DFT results

Compound  Symmetry  Theory  Total spin magnetic moment with spin-orbit coupling [μB per formula unit]
CsUVCl6  P312  r2SCAN+U+rVV10  0.10